Task: estimate the r²SCAN+rVV10 result for the 189Os Mössbauer spectrum of Gd4OsBr4 (C2/c).
Answer: quadrupole coupling (Os) 9.64 mm/s, field gradient Vzz (Os) 13.5 ×10²¹ V/m² and field gradient's asymmetry (Os) 0.12

Task: estimate the r2SCAN meta-GGA result for 189Os Mössbauer spectroscopy of LaNiOs (Imma, orthorhombic).
Answer: quadrupole coupling (Os) -13.92 mm/s, field gradient Vzz (Os) -19.6 ×10²¹ V/m² and field gradient's asymmetry (Os) 0.58

Q: What does r²SCAN+rVV10 give for 189Os Mössbauer spectroscopy of Tl2OsCl4F2 (C2/m, monoclinic)?
A: The quadrupole coupling (Os) is 15.99 mm/s, the field gradient Vzz (Os) is 22.4 ×10²¹ V/m² and the field gradient's asymmetry (Os) is 0.02.

Q: What does r2SCAN meta-GGA give for the 189Os Mössbauer spectrum of Pb2CdOsO6 (P21/c)?
A: The quadrupole coupling (Os) is -2.45 mm/s, the field gradient Vzz (Os) is -3.44 ×10²¹ V/m² and the field gradient's asymmetry (Os) is 0.86.

Task: estimate the r2SCAN meta-GGA result for 189Os Mössbauer spectroscopy of MgOsO4 (Cmmm, orthorhombic).
Answer: quadrupole coupling (Os) -6.25 mm/s, field gradient Vzz (Os) -8.78 ×10²¹ V/m² and field gradient's asymmetry (Os) 0.22

Q: What does r2SCAN meta-GGA give for 189Os Mössbauer spectroscopy of Sc3OsC3 (Cmcm, orthorhombic)?
A: The quadrupole coupling (Os) is -30.13 mm/s, the field gradient Vzz (Os) is -42.3 ×10²¹ V/m² and the field gradient's asymmetry (Os) is 0.45.

Task: estimate the r2SCAN meta-GGA result for 189Os Mössbauer spectroscopy of Sr2CuOsO6 (I4/m, tetragonal).
Answer: quadrupole coupling (Os) -7.73 mm/s, field gradient Vzz (Os) -10.9 ×10²¹ V/m² and field gradient's asymmetry (Os) 0.00

Q: What does r2SCAN meta-GGA give for 189Os Mössbauer spectroscopy of RbOsO4F (C2/m, monoclinic)?
A: The quadrupole coupling (Os) is 6.42 mm/s, the field gradient Vzz (Os) is 9.01 ×10²¹ V/m² and the field gradient's asymmetry (Os) is 0.39.

Task: estimate the r2SCAN meta-GGA result for 189Os Mössbauer spectroscopy of Ba5Os3O15Cl (P63cm, hexagonal).
Answer: quadrupole coupling (Os) 45.50 mm/s, field gradient Vzz (Os) 63.9 ×10²¹ V/m² and field gradient's asymmetry (Os) 0.02

Q: What does r2SCAN meta-GGA give for 189Os Mössbauer spectroscopy of Ag3OsCl2F6 (C2/m, monoclinic)?
A: The quadrupole coupling (Os) is 3.60 mm/s, the field gradient Vzz (Os) is 5.05 ×10²¹ V/m² and the field gradient's asymmetry (Os) is 0.89.

Q: What does r2SCAN meta-GGA give for 189Os Mössbauer spectroscopy of Pb2OsO6 (P21/c, monoclinic)?
A: The quadrupole coupling (Os) is 2.66 mm/s, the field gradient Vzz (Os) is 3.74 ×10²¹ V/m² and the field gradient's asymmetry (Os) is 0.85.

Task: estimate the r2SCAN meta-GGA result for 189Os Mössbauer spectroscopy of LiPb2OsO6 (I4/m, tetragonal).
Answer: quadrupole coupling (Os) -3.39 mm/s, field gradient Vzz (Os) -4.76 ×10²¹ V/m² and field gradient's asymmetry (Os) 0.00